DFT results

WC predicts that the (010) surface of LiCoF4 (P21/c) (7.2 Å film) (remark: not the ground state) has an electron affinity χ of 7.4 eV.
PBE+D3(BJ) gives a (1 0 0) slab of Al1 F4 K1 (I-4m2) (14.6 Å thick) an electron affinity χ of 2.5 eV.
r²SCAN+rVV10 predicts that a (11-20) slab of Al4 As2 In1 P3 (R3m) (4.0 Å thick) has an electron affinity χ of 3.7 eV.
DFT (PBE) predicts that the (10-10) surface of 4H-ZnS (P63mc) (13.3 Å film) has an electron affinity χ of 4.0 eV. Measurements on ZnS (zincblende, F-43m) find an electron affinity of 3.9 eV.
DFT-LDA predicts that a (11-20) slab of wurtzite AlP (P6_3mc) (5.8 Å thick) has an electron affinity χ of 4.7 eV.
r²SCAN+SOC gives a (0001) slab of alpha-quartz GeO2 (13.3 Å thick) an electron affinity χ of 4.8 eV.
DFT-LDA gives a two-dimensional structure of S3 Sb4 Se3 (Pmn2_1) (2-layer) an electron affinity χ of 4.6 eV.
r2SCAN meta-GGA predicts that a (11-20) slab of Al1 Ga1 P2 (P3m1) (7.7 Å thick) has an electron affinity χ of 3.8 eV.